First-principles data

r2SCAN predicts that Zr₄FeIr₃ [I4/mmm, no. 139] has a mean atomic volume of 17.6 Å³ per atom.

rMS-RPBEl predicts that VTi₃S₄Te₄ [P3m1, no. 156] (cell parameters taken from VSn₃S₄Te₄) has a maximum spin magnetic moment on a single atom of 1.533 μ_B.

r2SCAN predicts that NbNiSi₃ [Cmmm, no. 65] (ε_[001] = +1.6%, uniaxial) has an average DOS within approximately ±0.2 eV of the Fermi level of 0.465 states/eV per atom, a strain energy of 2.322 meV per atom and a uniaxial stress (tension positive) of 3.272 GPa.

LDA predicts that RbIBr₂ [R3̄m, no. 166] (+2.4% uniaxial deformation along [0001], cell otherwise fixed) has a me* of 0.68 m_0.